Calculated properties

formula & space group & case & theory & result & lab value \\
\hline
Mn4Ba2GeP3 & P4/mmm, no. 123 & - & DFT-r2SCAN & net magnetic moment 0.00 μB/atom & - \\
Mn2Rh2B & I4/mcm & no spin & DFT-r2SCAN & density 9.08 g/cm³; cohesive energy 4.24 eV/atom; states at Fermi level 1.569 per eV per atom & - \\
iron(III) fluoride & P4_2/mnm, no. 136 & - & r2SCAN+U & density 3.66 g/cm³; energy above competing phases 40 meV/atom & FeF3 (hexagonal): density = 3.52 g/cm³ \\
FeSI & I2_12_12_1, no. 24 & - & DFT-r2SCAN & largest atomic moment 3.33 μB; magnetisation 0.00 T; lead of parallel spins over the best other order -522 meV per magnetic atom & - \\
Zn7Cs4Te5O24 & P312, no. 149 & - & r2SCAN+rVV10 & density 4.89 g/cm³; energy above competing phases 37 meV/atom; cohesive energy 3.88 eV/atom & - \\
manganese titanium oxide (Mn3TiO6) & R3, no. 146 & - & r2SCAN+U & formation energy -2.35 eV/atom & - \\
magnesium manganese phosphide (MgMn2P2) & P-3m1, no. 164 & - & HSE06+D3 & net magnetic moment 0.00 μB/atom & - \\
Sm2ZrN2S2 & R-3m & - & r2SCAN+rVV10 & volume 18.8 Å³/atom & - \\